Task: estimate the r2SCAN result for Ir₇NiSn₄ (C2/m, No. 12).
Answer: mean nearest-neighbour (NN) distance of tin for a coordination number of 9 2.740 angstrom